* rhombohedral La2NiMnO6: r²SCAN+U lowest Γ-point optical phonon frequency across both magnetic orders 44 1/cm, spin-phonon shift Δωs-ph at q = 0 16 1/cm
* wurtzite CoO (P63mc): r²SCAN+U lowest Γ-point optical phonon frequency across both magnetic orders 87 1/cm, spin-phonon shift Δωs-ph at q = 0 19 1/cm
* MgCrMoO4 (P-4m2): r²SCAN+U lowest Γ-point optical phonon frequency across both magnetic orders 115 1/cm, spin-phonon shift Δωs-ph at q = 0 52 1/cm
* alpha-Fe2O3: r²SCAN+U lowest Γ-point optical phonon frequency across both magnetic orders 174 1/cm, spin-phonon shift Δωs-ph at q = 0 38 1/cm